Computed values

Zr4CN3 (C2/m), neutral zirconium vacancy defect (next to 2 C and 4 N), simulation box of 32 atoms; r2SCAN; average outward displacement of the defect's nearest neighbors 0.105 Å; maximum atomic displacement in the host lattice 0.140 Å
Sn3Ge3Si4 (Cm), neutral Sn vacancy (next to 4 Ge), 30-atom cell; PBEsol; average outward displacement of the defect's nearest neighbors -0.652 Å; maximum atomic displacement in the host lattice 0.812 Å
quartz-type germanium(IV) oxide, neutral oxygen vacancy defect, simulation box of 27 atoms; PBEsol; average outward displacement of the defect's nearest neighbors -0.260 Å; maximum atomic displacement in the host lattice 0.343 Å
BiSb3Te6 (Cm), neutral antimony vacancy defect (site 2 of 3), simulation box of 30 atoms; PBE; average outward displacement of the defect's nearest neighbors 0.069 Å; maximum atomic displacement in the host lattice 0.593 Å
ZrTiN (Pmn21), neutral nitrogen vacancy defect, simulation box of 24 atoms; LDA; average outward displacement of the defect's nearest neighbors 0.042 Å; maximum atomic displacement in the host lattice 0.100 Å
beta-gold monoselenide (C2/m), neutral selenium on the gold site (4-fold site), simulation box of 36 atoms; PBE+D3(BJ); average outward displacement of the defect's nearest neighbors 0.090 Å; maximum atomic displacement in the host lattice 0.163 Å
PtNiAl2 (I4/mmm), neutral platinum on the nickel site, simulation box of 32 atoms; r2SCAN; average outward displacement of the defect's nearest neighbors 0.042 Å; maximum atomic displacement in the host lattice 0.123 Å
W4SSe7 (P3m1), neutral Se vacancy (site 6 of 7), 36-atom cell; PBE+D3(BJ); average outward displacement of the defect's nearest neighbors -0.055 Å; maximum atomic displacement in the host lattice 0.061 Å
In3GaTe2Se2 (P3m1), neutral Te vacancy (next to 3 Ga), 32-atom cell; PBE+D3(BJ); average outward displacement of the defect's nearest neighbors -0.172 Å; maximum atomic displacement in the host lattice 0.631 Å
NaAgCl2 (P2/m), neutral sodium vacancy defect (site 2 of 2), simulation box of 24 atoms; PBE; average outward displacement of the defect's nearest neighbors 0.058 Å; maximum atomic displacement in the host lattice 0.228 Å
CaPbTi2O6 (P4mm), neutral lead on the calcium site, simulation box of 40 atoms; PBEsol; average outward displacement of the defect's nearest neighbors 0.008 Å; maximum atomic displacement in the host lattice 0.153 Å
SrCu4As2 (R-3m), neutral strontium vacancy defect, simulation box of 28 atoms; r2SCAN; average outward displacement of the defect's nearest neighbors -0.019 Å; maximum atomic displacement in the host lattice 0.113 Å